Simulation summary

| Compound | Symmetry | Functional | Result |
|---|---|---|---|
| PtRh4Ta5 | #123 | DFT (PBEsol) | density of states within about 0.2 eV of the Fermi level 0.712 states/eV per atom; shear modulus (Hill average) 102.7 GPa; Young's modulus (Hill average) 272.5 GPa; elastic constant C11 445.0 GPa; elastic constant C12 136.9 GPa; elastic constant C13 191.2 GPa |
| WTi2C2 | #160 | HSE06 hybrid DFT | density of states within about 0.4 eV of the Fermi level 0.185 states/eV per atom; shear modulus (Hill average) 140.2 GPa; Young's modulus (Hill average) 358.0 GPa; elastic constant C11 455.2 GPa; elastic constant C12 202.4 GPa; elastic constant C13 142.2 GPa |